Calculated properties

[HSEsol] orthorhombic ordered In₀.₅Al₀.₅N(010) slab (No. 33), 10.0-Å-thick slab: electron affinity χ = 3.81 eV